Computed values

According to PBEsol on HSE06 geometries, an O vacancy (charge 0; 3.9 Å into the amorphous InGaZnO4 from the interface; nearest its centre are Ga at 1.4 Å, Zn at 1.8 Å and Ga at 2.1 Å) in a stack of bilayer of a-Al₂O₃ on top of a-InGaZnO₄ (remark: atoms' shifts narrowly missed their lab check; one small model of the interface; includes a wider rearrangement of the stack) has an initial-state Ga 2p binding-energy shift caused by the defect (one atom 2.7 Å from the defect's centre) of -0.09 eV, an initial-state O 1s binding-energy shift caused by the defect (one atom 2.8 Å from the defect's centre) of -0.08 eV, an initial-state O 1s binding-energy shift caused by the defect (one atom 2.9 Å from the defect's centre, the 3rd highest in value of 3 sorts there) of -0.41 eV, an initial-state O 1s binding-energy shift caused by the defect (one atom 2.9 Å from the defect's centre, the 2nd highest in value of 3 sorts there) of -0.15 eV, an initial-state O 1s binding-energy shift caused by the defect (one atom 2.9 Å from the defect's centre, the highest in value of 3 sorts there) of -0.09 eV and an initial-state O 1s binding-energy shift caused by the defect (one atom 3.0 Å from the defect's centre) of -0.14 eV. At the PBEsol on HSE06 geometries level, an N vacancy with added F (charge +2; 1.3 Å into the GaN from the interface at the Ga face (0001) of GaN; nearest its centre are F at 0.0 Å, Ga at 2.1 Å and Ga at 2.2 Å) in a stack of Al₂O₃ on (0001)-oriented GaN (remark: atoms' shifts narrowly missed their lab check; one small model of the interface; the glass has partly ordered) shows an initial-state Ga 2p binding-energy shift caused by the defect (one atom 2.1 Å from the defect's centre) of 1.36 eV, an initial-state Ga 2p binding-energy shift caused by the defect (one atom 2.2 Å from the defect's centre) of 1.35 eV, an initial-state Ga 2p binding-energy shift caused by the defect (one atom 2.3 Å from the defect's centre) of 1.38 eV, an initial-state Ga 2p binding-energy shift caused by the defect (one atom 2.6 Å from the defect's centre) of 1.39 eV, an initial-state O 1s binding-energy shift caused by the defect (one atom 2.9 Å from the defect's centre) of 0.84 eV and an initial-state O 1s binding-energy shift caused by the defect (one atom 3.0 Å from the defect's centre) of 0.89 eV.